Simulation summary

formula & system & functional & Al-H internuclear distance for the bond formed in going from reactants to products [angstrom] & aluminum-hydrogen bond order from Mayer analysis for the bond that the reaction forms \\
\hline
complex of GeH$_{3}$Cl with AlH(CH$_{3}$)$_{2}$ formed when GeH$_{4}$ and Al(CH$_{3}$)$_{2}$Cl exchange ligands in the gas phase & multiplicity: singlet & ωB97X-D3(BJ) & 1.61 & 0.89 \\